First-principles data

Calculations on an unsupported (101) nanosheet comprising 6 cationic layers of t-HfO₂ (P42/nmc) (indexed on a 3.6 × 3.6 × 5.2 Å cell, bare, doped with 1 Y for Hf and 1 interstitial H per 45 Å² cell, dopants in the outermost cation layer) with LDA on r2SCAN+rVV10 geometries (remark: not checked against measurements; the doped film is only metastable) yield a solution energy (taking up bixbyite Y2O3 and H2O and giving off monoclinic HfO2) of -2.132 eV per Y and a change in vacuum-level discontinuity on dopant incorporation (surface near the dopants minus remote surface) of -1.45 eV.